{"compound": "cubic NaCu₂", "space_group": "Fd3̄m", "system": "substitutional zirconium on the sodium site, substituted fraction x = 1/8", "method": "r2SCAN", "energy of substitution [eV]": -0.30}
{"compound": "rutile GeO₂", "space_group": "P4₂/mnm", "system": "substitutional phosphorus on the oxygen site, substituted fraction x = 1/16", "method": "BLYP", "remark": "doubtful: it includes the strain energy of another functional's geometry", "energy of substitution [eV]": 6.22}
{"compound": "monoclinic Ga₂BP₃", "space_group": "Cc", "system": "substitutional sulfur on the phosphorus site (site 2 of 3), substituted fraction x = 1/18", "method": "PBEsol+D3", "remark": "doubtful: it includes the strain energy of another functional's geometry", "energy of substitution [eV]": 0.25}
{"compound": "rhombohedral GeSb₂Te₄", "space_group": "R3m", "system": "substitutional bismuth on the tellurium site (next to 3 Sb), substituted fraction x = 1/16", "method": "PET-OMat-S (machine-learned potential)", "remark": "doubtful: it includes the strain energy of another functional's geometry", "energy of substitution [eV]": 0.21}
{"compound": "edgarbaileyite (Hg₆Si₂O₇)", "system": "substitutional germanium on the silicon site, substituted fraction x = 1/4", "method": "LDA", "remark": "doubtful: it includes the strain energy of another functional's geometry", "energy of substitution [eV]": 3.99}
{"compound": "2H-WS2", "space_group": "P63/mmc", "system": "Cl substituting for S, under +2% of biaxial strain in the (0001) plane, 1 in 16", "method": "r2SCAN", "remark": "doubtful: it includes the strain energy of another functional's geometry", "energy of substitution [eV]": 1.59}
{"compound": "rhombohedral MoRh", "space_group": "R3̄m", "system": "substitutional platinum on the rhodium site, -1% equibiaxial strain in (0001) ∥ cubic {111}, replacing 1 in every 16", "method": "PET-OMat-S (machine-learned potential)", "energy of substitution [eV]": -0.23}
{"compound": "trigonal Si₆CGe₅", "space_group": "P3m1", "system": "substitutional aluminum on the silicon site (site 6 of 6), substituted fraction x = 1/18", "method": "PBEsol", "energy of substitution [eV]": 0.51}
{"compound": "beta-MoSi2", "space_group": "P6222", "system": "Zr substituting for Mo, 1 in 9", "method": "PBE", "remark": "doubtful: it includes the strain energy of another functional's geometry", "energy of substitution [eV]": 0.07}
{"compound": "rutile-type ZrO₂", "system": "substitutional bismuth on the zirconium site, substituted fraction x = 1/8", "method": "PBEsol", "energy of substitution [eV]": 7.82}
{"compound": "triclinic In₃Ga₂AlP₆", "space_group": "P1", "system": "substitutional tin on the indium site (site 1 of 2), substituted fraction x = 1/9", "method": "SevenNet-l3i5 (machine-learned potential)", "energy of substitution [eV]": 0.30}
{"compound": "zincblende InN", "system": "substitutional magnesium on the indium site, substituted fraction x = 1/16", "method": "PBE", "energy of substitution [eV]": -0.25}
{"compound": "monoclinic Si₆C₅Ge", "space_group": "Cm", "system": "substitutional arsenic on the carbon site (site 3 of 5), substituted fraction x = 1/15", "method": "PBE", "energy of substitution [eV]": 1.49}
{"compound": "trigonal LuYO₃", "space_group": "P3m1", "system": "substitutional zirconium on the lutetium site, (0001)-oriented, in-plane biaxial strain of +1%, 1 of 6 sites doped", "method": "PBE", "remark": "doubtful: it includes the strain energy of another functional's geometry", "energy of substitution [eV]": 2.21}
{"compound": "hexagonal LiPt₂Sn", "space_group": "P6₃/mmc", "system": "substitutional nickel on the lithium site, substituted fraction x = 1/8", "method": "PBE", "energy of substitution [eV]": 1.45}
{"compound": "rhombohedral ordered CoSi₀.₂₅Ge₀.₇₅", "space_group": "R3", "system": "substitutional antimony on the silicon site, substituted fraction x = 1/4", "method": "PBE", "energy of substitution [eV]": 1.77}
{"compound": "α-GeTe", "space_group": "R3m", "system": "Au substituting for Ge, under -1.5% of biaxial strain in the (0001) plane, 1 in 16", "method": "LDA", "remark": "doubtful: it includes the strain energy of another functional's geometry", "energy of substitution [eV]": 0.33}
{"compound": "trigonal ZrTa₅C₆", "space_group": "P3̄m1", "system": "substitutional sulfur on the carbon site (site 1 of 3), substituted fraction x = 1/24", "method": "r2SCAN", "energy of substitution [eV]": 1.33}
{"compound": "cubic AlAs", "system": "substitutional zinc on the aluminum site, substituted fraction x = 1/16", "method": "LAK", "remark": "doubtful: it includes the strain energy of another functional's geometry", "energy of substitution [eV]": 1.35}
{"compound": "Re2N", "space_group": "P63/mmc", "system": "C substituting for N, 1 in 8", "method": "PBEsol", "energy of substitution [eV]": -0.10}
{"compound": "CdHgSTe", "space_group": "R3m", "system": "Sb substituting for Te, 1 in 7", "method": "r2SCAN", "remark": "doubtful: it includes the strain energy of another functional's geometry", "energy of substitution [eV]": 1.50}
{"compound": "MgCu2", "space_group": "Fd-3m", "system": "Ni substituting for Cu, 1 in 16", "method": "RPBE", "remark": "doubtful: it includes the strain energy of another functional's geometry", "energy of substitution [eV]": 0.01}
{"compound": "Zn2PBr", "space_group": "P3m1", "system": "As substituting for P, 1 in 9", "method": "PET-MAD-S 1.6 (machine-learned potential)", "energy of substitution [eV]": 0.15}
{"compound": "InGa2As2Sb", "space_group": "Cm", "system": "Ge substituting for Ga, under -1% of biaxial strain in the (001) plane (on the ordered crystal's own axes), 1 in 10", "method": "PBE+D3", "remark": "doubtful: it includes the strain energy of another functional's geometry", "energy of substitution [eV]": 0.88}